First-principles data

DFT-r2SCAN gives hexagonal ruthenium trioxide (RuO3) (space group P6322) a lattice parameter a of 4.722 angstrom and a c-axis lattice parameter of 4.340 angstrom.
DFT-PBEsol gives orthorhombic intermetallic W2Ru5Cu (space group Amm2) a density of states N(E) averaged over approximately EF ± 0.4 eV of 0.759 states/eV per atom.
HISS predicts that the (1 0 0) surface of tetragonal cobalt nickel boride (Co2NiB) (space group I-4) (8.4 Å thick film) has a theoretical energy gap of 0.00 eV.
PBEsol+DMFT gives a neutral vacant magnesium site (Va_Mg) in tetragonal magnesium rhodium nickel nitride (MgRh2NiN) (space group P4/mmm) (supercell of 30 atoms) a maximum PM-phase persistent d-shell moment of 0.169 Bohr magnetons and a largest instantaneous d-shell magnetic moment of 1.236 Bohr magnetons.
DFT-r2SCAN gives tellurium at the phosphorus position (Te_P) (site 1 of 2) in trigonal In2NP (space group P3m1) (1/8 substitution) a theoretical HOMO-LUMO gap of 0.000 eV.
SCAN+rVV10 predicts that Se substituting for O (6-fold site) in hexagonal La2O3 (space group P-3m1) (1 in 18) (remark: doubtful: it includes the strain energy of another functional's geometry) has an energy of substitution of 3.12 eV.
MACE-MPA-0 (machine-learned potential) gives tetragonal intermetallic Co2CuAl3 (space group P4/mmm) (remark: without LO-TO splitting) a highest Γ-point phonon frequency of 350 cm-1.
DFT-r2SCAN predicts that gallium at the boron position (Ga_B) in hexagonal aluminum diboride (AlB2) (space group P6/mmm) (1/48 substitution) has a lattice parameter a of 3.020 angstrom, a c-axis lattice parameter of 3.291 angstrom, a mean distance between the dopant and its 3 nearest neighbours of 1.963 angstrom and an atomic volume change ΔΩ/Ω0 of 2.520 %.
DFT-r2SCAN predicts that orthorhombic barium tantalum arsenide (Ba2TaAs3) (space group Cmcm) has a lattice parameter a of 12.97 angstrom, a unit-cell edge length b of 9.179 angstrom and a c-axis lattice parameter of 5.783 angstrom.
DFT-PBEsol predicts that a neutral vacant tellurium site (Va_Te) (3-fold site) in triclinic Ca2NiTe4O10Cl2 (space group P-1) (supercell of 38 atoms) has a net spin magnetic moment per cell of 4 Bohr magnetons and a maximum spin magnetic moment on a single atom of 0.887 Bohr magnetons.
MACE-MPA-0 (machine-learned potential) gives a neutral vacant phosphorus site (Va_P) (4-fold site) in tetragonal calcium scandium platinum phosphide (Ca2ScPt7P3) (space group I-4m2) (26-atom simulation cell, with respect to the elemental phases) an energy of formation of 2.76 eV.
SCAN+rVV10 predicts that orthorhombic Al7SiP6As2 (space group Imm2) (pair in the middle configuration) (remark: doubtful: it includes the strain energy of another functional's geometry) has a binding energy Eb of the defect pair (negative for attraction) of 0.008 eV.